With r2SCAN, we obtain for a-Al0.8Hf0.2O1.6/1L WSe2 (remark: a learned potential made the glass; this method failed its lab check) a density of the insulating layer of 4.668 g/cm³ and an electronic contribution to the insulator's dielectric constant of 3.088.